Q: What does hybrid DFT (HSE06) give for BiYLa$_2$O$_4$Te$_2$ (space group Amm2)?
A: The calculated smallest direct gap is 2.063 eV.

Q: What does PBE0 give for gamma-magnesium hydride (space group Pbcn) (+0.8% strain applied along the [010] axis)?
A: The calculated smallest direct gap is 5.688 eV.